r²SCAN predicts that amorphous Ni0.63Zr0.37 (remark: a learned potential made the glass; this method failed its lab check) has a thermal conductivity at room temperature of 4.99 W/m-K, a κ_el(300 K) of 4.28 W/m-K and a phononic thermal conductivity k_ph at room temperature of 0.71 W/m-K.

r²SCAN predicts that amorphous Zr0.5Ta0.1B0.05N0.35 (remark: a learned potential made the glass; some cells are partly ordered; this method failed its lab check) has a thermal conductivity at room temperature of 3.18 W/m-K, a κ_el(300 K) of 2.63 W/m-K and a phononic thermal conductivity k_ph at room temperature of 0.55 W/m-K.

r²SCAN predicts that amorphous Cu56Ca32B12 (remark: a learned potential made the glass; this method failed its lab check) has a thermal conductivity at room temperature of 5.15 W/m-K, a κ_el(300 K) of 4.67 W/m-K and a phononic thermal conductivity k_ph at room temperature of 0.48 W/m-K.

r²SCAN gives amorphous W0.58Ta0.15B0.27 (remark: a learned potential made the glass; this method failed its lab check) a thermal conductivity at room temperature of 4.83 W/m-K, a κ_el(300 K) of 4.27 W/m-K and a phononic thermal conductivity k_ph at room temperature of 0.56 W/m-K.